{"formula": "largely disordered LaRu deposited on a-Al2O3, with 4.5 interfacial O atoms per nm²", "xc": "r²SCAN", "remark": "a learned potential made the glass; this method failed its lab check", "effective gate work function φm,eff [eV]": 3.156}
{"formula": "crystalline W3Os deposited on a-HfO2, with 2 interfacial O atoms per nm²", "xc": "r²SCAN", "remark": "a learned potential made the glass; this method failed its lab check", "effective gate work function φm,eff [eV]": 4.244}
{"formula": "Ni3Hf deposited on a-Al2O3", "xc": "r²SCAN", "remark": "a learned potential made the glass; this method failed a lab check: effective work function on HfO₂", "effective gate work function φm,eff [eV]": 3.923}
{"formula": "Zr3V deposited on a-HfO2", "xc": "r²SCAN", "remark": "a learned potential made the glass; this method failed a lab check: effective work function on HfO₂", "effective gate work function φm,eff [eV]": 3.438}
{"formula": "Ir3Cd deposited on a-SiO2", "xc": "r²SCAN", "remark": "a learned potential made the glass", "effective gate work function φm,eff [eV]": 4.023, "separated-electrode WF [eV]": 4.144, "unrelaxed interfacial separation energy per unit area [J/m2]": 0.377}
{"formula": "crystalline NbTaC2 deposited on a-HfSiO4, with 7 interfacial O atoms per nm²", "xc": "r²SCAN", "remark": "a learned potential made the glass; this method failed its lab check", "effective gate work function φm,eff [eV]": 4.421}
{"formula": "crystalline CuNi deposited on a-ZrO2, with 4.5 interfacial O atoms per nm²", "xc": "r²SCAN", "remark": "a learned potential made the glass; this method failed its lab check", "effective gate work function φm,eff [eV]": 5.441}
{"formula": "Nb3Be deposited on a-Al2O3", "xc": "r²SCAN", "remark": "a learned potential made the glass; this method failed a lab check: effective work function on HfO₂", "effective gate work function φm,eff [eV]": 3.865}
{"formula": "crystalline V3WN4 deposited on a-HfO2, with 7 interfacial O atoms per nm²", "xc": "r²SCAN", "remark": "a learned potential made the glass; this method failed its lab check", "effective gate work function φm,eff [eV]": 5.498}
{"formula": "largely disordered SrW deposited on a-HfO2, with 2 interfacial O atoms per nm²", "xc": "r²SCAN", "remark": "a learned potential made the glass; this method failed its lab check", "effective gate work function φm,eff [eV]": 3.301}
{"formula": "crystalline HfN deposited on a-Al2O3", "xc": "r²SCAN", "remark": "a learned potential made the glass; this method failed its lab check", "effective gate work function φm,eff [eV]": 5.396}
{"formula": "largely disordered Y3Ni on amorphous ZrO2 with 2 O/nm² between them", "xc": "r²SCAN", "remark": "a learned potential made the glass; this method failed its lab check", "effective gate work function φm,eff [eV]": 3.559}